Calculations on SrCrF6 (space group Fm-3m) with DFT (r2SCAN) yield a maximum atom-resolved spin moment of 1.779 μ_B.